Calculated properties

[PET-OMat-S (machine-learned potential)] Cr3HfC2N2 (#166) (remark: not the ground state; without LO-TO splitting): top zone-centre optical mode = 634 cm⁻¹
[SevenNet-0 (machine-learned potential)] ordered Si0.375Ge0.625O2 (#1), pressure: 3 GPa: mean atomic volume = 12.5 Å^3/atom
[GFN1-xTB (tight binding)] Sn3Si2 (Imma) (remark: without LO-TO splitting): top zone-centre optical mode = 423 cm⁻¹
[PET-OMat-S (machine-learned potential)] Pt3Fe3Mn2 (#166) (remark: not the ground state): heat of formation = -0.05 eV/atom
[HSE12s] Al2ZnTa (#119): lowest Γ-point phonon frequency excluding acoustic modes (imaginary reported as negative) = 139.5 cm⁻¹
[DFT (r2SCAN)] Co3N (P6322), -0.8% biaxial strain in the (10-10) plane (remark: doubtful): mean atomic volume = 9.4 Å^3/atom
[DFT (r2SCAN)] Zr2La2O7 pyrochlore, (001) in-plane biaxial strain of -1%: calculated band gap E_g = 4.51 eV
[DFT-PBEsol] LuCd2SbO6 (#12): average electron effective mass = 0.23 m0